Computed values

Formula	Method	Adatom–Co bond length (shortest) at the most stable site [angstrom]	Height h at the preferred adsorption site, above the top atom of the clean surface [angstrom]	Bader charge in the most favourable adsorption site [e]	Adatom local spin magnetic moment, magnitude, by Hirshfeld analysis at the energetically most favorable site [Bohr magnetons]	Energy in the hcp hollow less that in the fcc hollow [eV]
iron adatom on cobalt (0001)	RPBE	2.32	1.79	0.25	3.24	-0.080